Computed values

| formula | space group | method | result |
|---|---|---|---|
| Na2InGaSe4 | P2/m | r2SCAN meta-GGA | magnetic moment per atom 0.0 μB per atom |
| TlPbY15Ni15O56 | R-3m | r2SCAN+U | volume 11 Å^3/atom |